Simulation summary

compound, symmetry, system, functional, remark, γ_surf [J m⁻²]
AlFe4Hf5, P4/mmm, "(101)-oriented surface, t_film = 12.2 Å", PET-OMat-S (machine-learned potential), -, 2.21
Cu4Ru2La3, C2/m, "(010)-oriented surface, t_film = 8.4 Å", DFT (r2SCAN), -, 1.03
CuRh, I41/amd, "(100)-oriented surface, t_film = 11.1 Å", DFT (PBEsol), -, 2.24
In2BP3, I-4m2, "(100)-oriented surface, t_film = 7.5 Å", DFT (r2SCAN), -, 0.57
SnIn, Pmmn, "(001)-oriented surface, t_film = 20.1 Å", DFT (r2SCAN), -, 0.26
SnAg2Au, I-4m2, "(100)-oriented surface, t_film = 8.6 Å", DFT (LDA), doubtful: it includes the strain energy of another functional's geometry, 0.97
Co6TaGe6, P6/mmm, "(10-11)-oriented surface, t_film = 3.7 Å", hybrid DFT (HSE06), doubtful: it includes the strain energy of another functional's geometry, 1.75
SrRh2Sn2, I4/mmm, "(101) surface, 4.1 Å film", DFT (LDA), doubtful: it includes the strain energy of another functional's geometry, 1.39
AlCrTaC, P63mc, "(10-10)-oriented surface, t_film = 10.3 Å", hybrid DFT (HSE06), doubtful: it includes the strain energy of another functional's geometry, 1.63
RuTi5, P63/mmc, "(10-10)-oriented surface, t_film = 4.7 Å", DFT (PBEsol), -, 1.77
InBi2SbTe6, Imm2, "(010)-oriented surface, t_film = 12.7 Å", hybrid DFT (HSE06), doubtful: it includes the strain energy of another functional's geometry, 0.03
FeSi, Pm-3m, "(110) surface, 9.7 Å film", hybrid DFT (HSE06), doubtful: it includes the strain energy of another functional's geometry, 2.18
tysonite-type bismuth trifluoride, -, "(0001)-oriented surface, t_film = 3.6 Å", SevenNet-0 (machine-learned potential), -, 0.30
Hg2ZnSe3, P3m1, "(11-20) surface, 6.3 Å film", PET-MAD-S 1.6 (machine-learned potential), -, 0.27
Y2RbCsSe4, P-6m2, "(11-20)-oriented surface, t_film = 10.4 Å", revTPSS, doubtful: it includes the strain energy of another functional's geometry, 0.51
Al2MoTi3, P-3m1, "(11-20)-oriented surface, t_film = 8.9 Å", hybrid DFT (HSE06), doubtful: it includes the strain energy of another functional's geometry, 2.40
CaHgSn, P63mc, "(10-10) surface, 8.3 Å film", hybrid DFT (HSE06), doubtful: it includes the strain energy of another functional's geometry, 0.94
Pb2Pt, I4/mcm, "(100)-oriented surface, t_film = 13.9 Å", HISS+SOC, doubtful: it includes the strain energy of another functional's geometry, 0.27
TcRb2Cl2Br4, I4/mmm, "(101)-oriented surface, t_film = 17.5 Å", optB86b-vdW, doubtful: it includes the strain energy of another functional's geometry, 0.20
TiIrGe, Pnma, "(001) surface, 3.7 Å film", SevenNet-l3i5 (machine-learned potential), -, 1.46
SrO2 (strontium peroxide), Immm, "(010)-oriented surface, t_film = 10.9 Å", hybrid DFT (HSE06), -, 0.81
V5Ti, C2/m, "(110)-oriented surface, t_film = 7.3 Å", r2SCAN+rVV10, doubtful: it includes the strain energy of another functional's geometry, 2.81
rutile vanadium dioxide, -, "(110)-oriented surface, t_film = 6.4 Å", DFT (r2SCAN), -, 0.30
NiCo2Fe2, R3m, "(11-20)-oriented surface, t_film = 4.9 Å", AM05, doubtful: it includes the strain energy of another functional's geometry, 3.15
TaO2 (tantalum dioxide), I41/a, "(110)-oriented surface, t_film = 3.4 Å", DFT (PBEsol), -, 1.29
Sc3MnC3, Cmcm, "(001) surface, 11.7 Å film", PET-OMat-S (machine-learned potential), -, 1.27
Rb2NaLaF6, I4/m, "(100) surface, 6.3 Å film", DFT (PBEsol), -, 0.28
RuTi3, P4/mmm, "(110)-oriented surface, t_film = 6.4 Å", WC, doubtful: it includes the strain energy of another functional's geometry, 2.27
celestine (SrSO4), Pnma, "(001) surface, 6.9 Å film", hybrid DFT (HSE06), -, 0.38
ZnCuMg4, I422, "(100)-oriented surface, t_film = 9.8 Å", hybrid DFT (HSE06), doubtful: it includes the strain energy of another functional's geometry, 0.97
AlNaPo2, I4/mcm, "(101)-oriented surface, t_film = 8.0 Å", mBEEF, doubtful: it includes the strain energy of another functional's geometry, 0.38
AlAg3, R-3m, "(11-20)-oriented surface, t_film = 4.3 Å", DFT (PBEsol), -, 1.22